Calculated properties

We ran PBEsol on HSE06 geometries on the Al(Si)–Na(i) center in alpha-quartz silica (space group P3_221) (charge +1, spin 1/2, about C1 symmetry, nucleus: Na with 6 O at 2.18 to 2.55 Å, part of the defect, 3.45 Å from the atom with the most spin) (remark: HSE06, which gave the structure, may spread the hole too far; the isotropic part lacks core polarization) and found that its isotropic hyperfine constant A_iso of ²³Na is -0.14 MHz and its ²³Na axial hyperfine parameter b (with A∥ = a + 2b) is 0.29 MHz.
When the Na(Mg)–Na(Mg) center in MgO (magnesium oxide) (charge 0, spin 1, about D2h symmetry, nucleus: Na with 6 O at 2.20 to 2.30 Å, part of the defect, 2.3 Å from the atom with the most spin, mean of 2 alike) is calculated with HSE06 hybrid DFT (remark: HSE06, which gave the structure, may spread the hole too far; the isotropic part lacks core polarization), the isotropic hyperfine constant A_iso of ²³Na is -6.19 MHz and the ²³Na axial hyperfine parameter b (with A∥ = a + 2b) is -1.49 MHz.
We ran PBEsol on HSE06 geometries on Pt on Si's site next to interstitial Na in diamond cubic Si (space group Fd-3m) (charge 0, spin 1/2, about C1 symmetry, nucleus: Na with 9 Si at 2.51 to 2.83 Å and 1 Pt at 2.67 Å, part of the defect, 2.67 Å from the atom with the most spin) (remark: the ground state is unsure; the isotropic part lacks core polarization) and found that its isotropic hyperfine constant A_iso of ²³Na is 0.01 MHz and its ²³Na axial hyperfine parameter b (with A∥ = a + 2b) is 0.34 MHz.
We ran PBEsol on HSE06 geometries on Ag on Zn's site next to Na on Zn's site in wurtzite ZnO (space group P63mc) (charge -1, spin 1/2, about Cs symmetry, nucleus: Na with 4 O at 2.17 to 2.25 Å, part of the defect, 2.96 Å from the atom with the most spin) (remark: sensitive to the k-mesh; the isotropic part lacks core polarization) and found that its isotropic hyperfine constant A_iso of ²³Na is -2.28 MHz and its ²³Na axial hyperfine parameter b (with A∥ = a + 2b) is -0.56 MHz.
When the point defect Na(Al) in α-alumina (charge -1, spin 1/2, about C1 symmetry, nucleus: Na with 6 O at 2.04 to 2.25 Å, part of the defect, 2.1 Å from the atom with the most spin) is calculated with DD-PBE0 on HSE06 geometries (remark: the isotropic part lacks core polarization), the isotropic hyperfine constant A_iso of ²³Na is 8.17 MHz and the ²³Na axial hyperfine parameter b (with A∥ = a + 2b) is 7.55 MHz.